DFT results

Within r²SCAN+rVV10, bis(acetylacetonato)dicarbonylruthenium adsorbed on a full inhibitor layer of bis(dimethylamino)dimethylsilane (bound by SiMe2(NMe2)2 → SiC4H12N* + C2H6N*; 1.1 per nm²) on bare TiN(100) slab (1.78 nm² of surface per supercell) (remark: not checked against measurements) is found to have a molecular adsorption energy (negative if bound) of -1.05 eV.
H2O adsorbed on a full inhibitor layer of pivalic acid (bound by tBuCOOH + OH* → C5H9O2* + H2O; 3.3 per nm²) on amorphous HfO2 surface with an OH density of 6.7 nm⁻² (1.19 nm² of surface per supercell) was studied in HSE06-D3(BJ)//r²SCAN+rVV10 (remark: r2SCAN+rVV10 missed its lab check on layers' densities and losses; includes a rearrangement of the surface; one patch of a glass that a learned potential made), where its molecular adsorption energy (negative if bound) equals -0.85 eV.